Ba16LaCu7TaTe7O48 (P2/m) was studied in r2SCAN+U, where its density ρ equals 6.86 g/cc and its energy relative to competing phases equals 17 meV atom⁻¹.
Ga3AlN4 (I-42m) was studied in r2SCAN, where its density ρ equals 5.45 g/cc, its energy relative to competing phases equals 11 meV atom⁻¹ and its E_coh equals 4.79 eV atom⁻¹.
Within r2SCAN, hafnium pyroarsenate (HfAs2O7) (No. 4) is found to have a calculated minimum vertical gap between the valence and conduction bands of 4.90 eV.
Within HSE06, Ba2O3Pt (No. 71) is found to have a calculated energy gap of 1.70 eV.